Computed values

Chevrel phase NpMo6Se8 / DFT-r2SCAN / net spin moment 0.00 μ_B/atom
rhombohedral Sc-Co-Ni compound Sc3Co7Ni2 (R-3m, rhombohedral) / DFT-r2SCAN / net spin moment 0.82 μ_B/atom